SiO₂/GaN (polar faces), Ga atom (bonded to 2 N at 1.86 to 1.88 Å and 1 O at 1.91 Å; 1.8 Å from the defect's centre; 1.0 Å into the GaN from the interface at the Ga face (0001) of GaN) at an N vacancy (charge +3; 1.3 Å into the GaN from the interface at the Ga face (0001) of GaN) in a stack | PBEsol ΔSCF on HSE06 geometries (remark: atoms' shifts narrowly missed their lab check; one small model of the interface; includes a wider rearrangement of the stack; atoms move off their sites; a final state kept from drawing electrons into an empty level) | Ga 2p CLS, final-state term (zero at the mean line inside defect-free GaN): 0.10 eV